CaScNi2P2 (space group P-3m1) by r2SCAN -> avg. Im ε_inter for λ from 800 to 2500 nm 26
intermetallic PtZnGa (space group #8) by r2SCAN -> atomic volume 16.8 Å³/atom